| Compound | System | Method | Remark | Transition level above valence band of Si0.25Ge0.75 (+1/-1) [eV] | Transition level below conduction band of Si0.25Ge0.75 (+1/-1) [eV] | Transition level above valence band of amorphous SiO2 (+1/-1) [eV] | Transition level below conduction band of amorphous SiO2 (+1/-1) [eV] |
|---|---|---|---|---|---|---|---|
| interstitial H near the interface of SiO2 on relaxed Si0.25Ge0.75(001) | 0.6 Å into the Si0.25Ge0.75 from interface 2, 2 Si neighbours at charge +1, 1 Si at charge -1 | hybrid DFT (HSE06) | one site in one model; its rebonding leaves an atom further out short of a bond; this method missed its lab check | 0.26 | 0.58 | 4.64 | 2.84 |